{"compound": "ZnCd3O4", "space_group": "P-43m", "method": "RPBE", "computed gap between filled and empty levels [eV]": 0.000}
{"compound": "triclinic W9Ga2Si16", "space_group": "P1, no. 1", "system": "middle one of the dopant pairs", "method": "LDA", "computed gap between filled and empty levels [eV]": 0.000}
{"compound": "rhombohedral graphite (carbon)", "method": "HSE06", "computed gap between filled and empty levels [eV]": 0.058}
{"compound": "trigonal TiMoSeTe3", "space_group": "P3m1, no. 156", "method": "optB88-vdW", "computed gap between filled and empty levels [eV]": 0.000}
{"compound": "trigonal GeSi11", "space_group": "P3m1, no. 156", "system": "neutral Ge monovacancy, supercell of 48 atoms", "method": "LDA", "computed gap between filled and empty levels [eV]": 0.000}
{"compound": "rhombohedral AgCrTe2", "space_group": "R3m, no. 160", "method": "LDA", "remark": "doubtful: the moment doesn't fit the electron count, so bands are partly filled on this k-mesh", "computed gap between filled and empty levels [eV]": 0.000}
{"compound": "orthorhombic cadmium(II) oxide (CdO)", "space_group": "Cmc21, no. 36", "system": "at a (11-20) biaxial strain of +1%", "method": "LDA", "computed gap between filled and empty levels [eV]": 0.000}
{"compound": "trigonal WMoSe2Te2", "space_group": "P3m1, no. 156", "method": "rev-vdW-DF2", "computed gap between filled and empty levels [eV]": 0.148}